First-principles data

W at the Σ7 (321)[-111] symmetric tilt grain boundary in fcc Cu, one solute atom per 0.96 nm² / DFT (r2SCAN) (remark: not checked against measurements) / E_seg^FS (substitutional site in bulk Cu → most stable site on either fracture surface, negative = bound) -0.48 eV
Y at the coincidence interface of Cu(111) with β-Si3N4(0001), one solute atom per 0.50 nm², matched at 9:1 surface cells, rotated by 0°, Si3N4 strained by -0.3% and -0.3% / DFT (r2SCAN) (remark: not checked against measurements; an idealized interface, with no sites tried inside the Si3N4; may not be fully relaxed; the conductor would break within itself first; the fracture surfaces are metastable) / surface segregation energy, substitutional solute in bulk Cu to the Cu fracture surface, negative if bound -2.65 eV
P at the Ta-terminated Cu(111)/B1-TaN(111) coincidence interface, one solute atom per 0.72 nm², with TaN strained -2.3% and -2.3% to fit a 13:9 surface-cell match at 13.9° rotation / DFT (r2SCAN) (remark: not checked against measurements; an idealized interface, with no sites tried inside the TaN; the partner has distorted; the conductor would break within itself first) / surface segregation energy, substitutional solute in bulk Cu to the TaN fracture surface, negative if bound -2.75 eV
Be segregant at the N-terminated Cu(111)/TiN(111) coincidence interface, one solute atom per 0.66 nm², with TiN strained -2.4% and -2.4% to fit a 4:3 surface-cell match at 30° rotation / DFT (r2SCAN) (remark: not checked against measurements; an idealized interface, with no sites tried inside the TiN) / surface segregation energy, substitutional solute in bulk Cu to the TiN fracture surface, negative if bound -2.70 eV
Pd at the coincidence interface of Cu(111) with N-terminated wurtzite AlN(000-1), one solute atom per 0.72 nm², matched at 13:9 surface cells, rotated by 13.9°, AlN strained by -2.2% and -2.2% / DFT (r2SCAN) (remark: not checked against measurements; an idealized interface, with no sites tried inside the AlN; the cell's two interfaces act on each other across the thin layer; the fracture surfaces are metastable; the conductor would break within itself first) / surface segregation energy, substitutional solute in bulk Cu to the Cu fracture surface, negative if bound -0.35 eV
indium at the coincidence interface joining Cu(111) to a graphene bilayer, solute density one per 0.66 nm², 12:13 coincidence cell, 16.1° rotation, graphene strained by -1.5% and -1.5% / r2SCAN+rVV10 (remark: not checked against measurements; an idealized interface, with no sites tried inside the graphene) / surface segregation energy, substitutional solute in bulk Cu to the Cu fracture surface, negative if bound -1.26 eV
Cr at the Cu(111)/3C-SiC(111) coincidence interface with Si-terminated SiC, one solute atom per 0.72 nm², with SiC strained -1.4% and -1.4% to fit a 13:9 surface-cell match at 13.9° rotation / DFT (r2SCAN) (remark: not checked against measurements; an idealized interface, with no sites tried inside the SiC; the conductor would break within itself first; includes a transfer of charge that parted faces wouldn't have) / surface segregation energy, substitutional solute in bulk Cu to the SiC fracture surface, negative if bound -0.60 eV